DFT results

Compound; Space group; Method; Diffusion Monte Carlo cohesive energy [eV per atom]
Li2BaTe2; I4/mmm; diffusion Monte Carlo on cohesion (with LDA's fixed nodes); 3.59
Ca4P2O; I4/mmm; diffusion Monte Carlo on cohesion (with LDA's fixed nodes); 4.29
B2 Ba3 O6; No. 167; diffusion Monte Carlo on cohesion (with LDA's fixed nodes); 6.14
akimotoite (MgSiO3); No. 148; diffusion Monte Carlo on cohesion (with LDA's fixed nodes); 5.93